Simulation summary

Ag<sub>2</sub>SnSiS<sub>4</sub> (Pmn2<sub>1</sub>) / r2SCAN with spin–orbit coupling / intrinsic S at T = 900 K (DOS scattering model): -264 uV/K
GeSb<sub>2</sub>Se<sub>4</sub> (R-3m) / HSE06 with spin–orbit coupling / intrinsic S at T = 300 K (DOS scattering model): -79 uV/K / intrinsic S at T = 600 K (DOS scattering model): -45 uV/K / intrinsic S at T = 900 K (DOS scattering model): -52 uV/K
AgF (P6<sub>3</sub>/mmc) / r2SCAN with spin–orbit coupling (remark: The undoped crystal's own electrons and holes change the coefficient by 10 μV/K or more up to 10¹⁹ per cm³ at 300 K, up to 10²⁰ at 600 K and up to 10²¹ at 900 K, and the second set's often at heavier doping and lower temperature too. Those values, of which some even have their sign reversed, hang on the gap, and on giving electrons and holes the same relaxation time. r2SCAN usually makes a gap too narrow. HSE06 gives these bands a gap of 1.43 eV) / intrinsic S at T = 300 K (DOS scattering model): -243 uV/K / intrinsic S at T = 600 K (DOS scattering model): -142 uV/K / intrinsic S at T = 900 K (DOS scattering model): -114 uV/K
MoP<sub>4</sub> (C2/c) / r2SCAN with spin–orbit coupling (remark: The undoped crystal's own electrons and holes change the coefficient by 10 μV/K or more up to 10²⁰ per cm³ at 300 K, up to 10²⁰ at 600 K and up to 10²⁰ at 900 K, and the second set's often at heavier doping and lower temperature too. Those values, of which some even have their sign reversed, hang on the overlap, and on giving electrons and holes the same relaxation time. r2SCAN can close a real gap. HSE06 gives these bands a gap of 0.03 eV) / intrinsic S at T = 300 K (DOS scattering model): 12 uV/K / intrinsic S at T = 600 K (DOS scattering model): 24 uV/K / intrinsic S at T = 900 K (DOS scattering model): 32 uV/K